Formula, Case, Functional, Remark, "Log10 of the reaction probability per collision from the gas (300 °C, if the layer doesn't block it)"
dissociation of adsorbed Ru(PF3)5 to adsorbed Ru(PF3)4 and PF3 on the Ru(0001) surface with NH preadsorbed at a coverage of 5.7 nm⁻², 1.59 nm² cell, harmonic transition-state theory on RPBE//rev-vdW-DF2, "only an estimate, as no saddle converged; may be too fast, as any rise to the separated fragments isn't counted", -19.4
reaction Mo(PhMe)2* → Mo(cyclo[C(CH2)CHCHCHCHCH])(PhMe)* + H* on Mo(110) precovered with 9.1 O per nm², 1.75 nm² cell, harmonic transition-state theory on optB88-vdW//rev-vdW-DF2, "the same calculation in rev-vdW-DF2 missed its lab check on clean surfaces' barriers; the barrier may be too high, as the path starts above the reactants' lowest state; the layer rearranges into a higher form than its reference, and a lower one may exist; any barrier to entering the layer is left out", -0.9